Simulation summary

SbICl2 (space group #14); HSE06+D3; heat of formation -0.75 eV atom⁻¹
Fe2F9 (space group R32); r2SCAN+U; heat of formation -1.89 eV atom⁻¹
CaMgMn2O4 (space group #65); DFT (r2SCAN); heat of formation -2.45 eV atom⁻¹
Mg3Ag (space group #221); DFT (PBEsol); heat of formation -0.10 eV atom⁻¹
Mg2ZnV2O8 (space group #4); hybrid DFT (HSE06); heat of formation -2.47 eV atom⁻¹
Sn2TeS3Cl2 (space group #1); r2SCAN+rVV10; heat of formation -0.63 eV atom⁻¹
MgOsB2 (space group Pnma); DFT (r2SCAN); heat of formation -0.18 eV atom⁻¹
ordered Mg0.8Hg0.2S (space group #160); DFT (r2SCAN); heat of formation -1.35 eV atom⁻¹
ZnB4N4 (space group #164); r2SCAN+rVV10; heat of formation -1.24 eV atom⁻¹
Cu2GaBSe4 (space group #82); DFT (r2SCAN); heat of formation -0.37 eV atom⁻¹
CuFeSeS (space group #25); DFT (r2SCAN); heat of formation -0.45 eV atom⁻¹
NdScCr2B8 (space group Amm2); DFT (r2SCAN); heat of formation -0.62 eV atom⁻¹
SiSeS (space group #59); r2SCAN+rVV10; heat of formation -0.56 eV atom⁻¹
CuAu-ordered CuInTe2 (space group #115); DFT (r2SCAN); heat of formation -0.36 eV atom⁻¹ [measured: CuInTe2 (I-42d): formation enthalpy = -107.1 kJ/mol]
RaTcO3 (space group #166); DFT (r2SCAN); heat of formation -2.33 eV atom⁻¹
Co3Be17Al4 (space group P-43m); DFT (r2SCAN); heat of formation -0.21 eV atom⁻¹